{"compound": "AlSeBr", "space_group": "Pca21", "method": "a fit to the RPA's screening (on r²SCAN's bands)", "screening wave vector [Å⁻¹]": 1.18}
{"compound": "NiKCs₂O₄", "space_group": "P2₁/m", "method": "r²SCAN+rVV10", "magnetization M [μ_B/atom]": 0.0}
{"compound": "GeAs₄Te₇", "space_group": "P-3m1", "method": "vdW-DF-cx", "volume per atom [Å³/atom]": 27}
{"compound": "GaMn₇", "space_group": "Im-3m", "method": "r2SCAN", "volume per atom [Å³/atom]": 15}